DFT results

We ran DFT (PBE) on a (110)-oriented ordered Hf0.5Ti0.5Si2 surface in No. 22 (t_film = 8.5 Å) and found that its density of states within about 0.2 eV of the Fermi level is 0.614 states/eV per atom.